Simulation summary

| Compound | Space group | Functional | Magnetic moment per atom [Bohr magnetons per atom] |
|---|---|---|---|
| NaLi4F5 | I4/m | r2SCAN | 0.0 |
| LiScBr2 | P63/mmc | r2SCAN | 0.0 |
| Li2MnF5 | C2/c | r2SCAN+rVV10 | 0.0 |
| Sc2NiPdP2 | Pmn21 | r2SCAN | 0.0 |
| 2H-LiNbSe2 | P63/mmc | optB86b-vdW | 0.0 |
| Rb3(OH)3·2H2O | Pm | r2SCAN+rVV10 | 0.0 |
| KAuS | Cmcm | rev-vdW-DF2 | 0.0 |
| Ti2CrIr3Ga3 | P63/mcm | PBE | 0.0 |